- InSb3SeSTe4 (Pm): HSEsol (remark: doubtful: it includes the strain energy of another functional's geometry) enthalpy of mixing ΔH$_{mix}$ from the Pm end members InSb$_{3}$S$_{2}$Te$_{4}$ and InSb$_{3}$Se$_{2}$Te$_{4}$ 1.312 meV per atom